{"formula": "amorphous SiO2 with 4.1 OH per nm²", "case": "etch step (*O)2SiF2 + HF(g) → (*O)SiF3 + *OH (HF breaking the Si-O back bond; once the site has reacted with 1 HF), at a site where one Si atom starts bonded to F at 1.57, F at 1.58, O at 1.59, O at 1.61 Å, 1.45 nm² cell", "xc": "r²SCAN+rVV10", "remark": "this method missed its lab check on barriers; one patch of a glass that a learned potential made; one site of one small amorphous model; the surface is metastable, as it has a lower form", "energy barrier from the adsorbed state [eV]": 1.34, "E_TS relative to the separated reactants [eV]": 0.67, "activation energy of the reverse reaction [eV]": 1.36}
{"formula": "amorphous Si3N4 surface terminated with 4.3 NH2 and 4.3 NH per nm²", "case": "etch step (*N)3Si(NH2) + HF(g) + H2O(g) → (*N)3SiF + H2O(g) + NH3(g) (HF replacing NH2, with H2O as the proton's relay), at the Si that starts bonded to N at 1.73, N at 1.73, N at 1.79 and N at 1.79 Å, whose 1.73 Å bond breaks, 1.16 nm² cell", "xc": "r²SCAN+rVV10", "remark": "this method missed its lab check on barriers; a higher saddle may lie on the way; its edge-sharing tetrahedra may be unusually reactive; one patch of a glass that a learned potential made; one site of one small amorphous model; the saddle covers only a later part of the step; the surface is metastable, as it has a lower form", "activation energy E_a with respect to the adsorbed reactant state [eV]": 1.15, "E_TS (relative to separated reactants) [eV]": -0.60}
{"formula": "Si(110) covered by a monolayer of hydrogen (one atom bound to each uppermost Si)", "case": "reaction GeH4 → GeH3* + H* (opening one of the surface's Si-Si bonds), 1.25 nm² cell", "xc": "ωB97M-V//r²SCAN+rVV10", "remark": "r2SCAN+rVV10 missed its lab check on barriers", "reaction barrier from the adsorbed state [eV]": 2.89, "apparent activation energy relative to the separated reactants [eV]": 2.70}
{"formula": "a-Al2O3 (7.2 OH/nm²)", "case": "reaction C4H10O3P* + H* → BuPO3H2 at a full inhibitor layer of butylphosphonic acid (bound by BuPO3H2 + OH* → PC4H10O3* + H2O; 5.4 per nm²), 1.11 nm² cell", "xc": "ωB97M-V//r²SCAN+rVV10", "remark": "r2SCAN+rVV10 missed its lab check on layers' densities and losses; a higher saddle may lie on the way; one patch of a glass that a learned potential made; the slab has a lower form", "activation energy E_a [eV]": 1.18}
{"formula": "dimerized Si0.5Ge0.5(100)-(2×1) with all dimer atoms singly capped by hydrogen", "case": "etch step (*Ge)(*GeH)(*Si)SiH + HF(g) → (*GeH)(*Si)SiHF + *GeH (HF breaking the Si-Ge back bond), at the Si that starts bonded to H at 1.49, Si at 2.36, Ge at 2.40 and Ge at 2.45 Å, whose 2.40 Å bond breaks, 1.22 nm² cell", "xc": "r²SCAN+rVV10", "remark": "this method missed its lab check on barriers; one random arrangement of the alloy", "activation energy E_a with respect to the adsorbed reactant state [eV]": 1.54, "E_TS (relative to separated reactants) [eV]": 1.30, "reverse barrier height [eV]": 1.67}